nitrogen incorporated in place of oxygen in an amorphous InGaZnO$_{4}$ network quenched at 3 kelvin per picosecond (on O site, pre-defect bond distances to Ga/Zn/In = 1.87/2.06/2.12 Å) was studied in HSE06 (relaxed in HSE06) (remark: a learned potential made the glass; not checked against measurements, and a related check on crystals missed; one site in one model), where its effective Hubbard correlation energy U of the defect equals -0.28 eV.